First-principles data

Formula, Symmetry, Case, experiment, Functional, Calculated band gap Eg [eV]
orthorhombic CHf2N2Nb2(010) surface, "Imm2, No. 44", thickness t = 11.2 Å, -, HSE06, 0.00
AlB2, P6/mmm, "(10-11) surface, 10.2 Å film", -, SCAN+rVV10, 0.00
hexagonal AsHfOs(10-10) surface, "P-62m, No. 189", thickness t = 16.9 Å, "bulk AsHfOs (C22 (Fe2P type), P-62m): band gap = 0 eV (a metal, no gap)", HSE06, 0.00
BaMgZn2Ga2, P-3m1, "(11-20) surface, 8.8 Å film", -, HSE12s, 0.00